{"formula": "Ti3Mn2Co", "sg": "P4/mmm", "xc": "r2SCAN meta-GGA", "volume [Å³ per atom]": 13.2}
{"formula": "Y₅Sc₄Rh₄", "sg": "I4/m, tetragonal", "xc": "r2SCAN meta-GGA", "colour CIELAB (L*)": 74, "colour CIELAB (a*)": 3, "colour CIELAB (b*)": -3, "colour CIELAB (C*)": 4}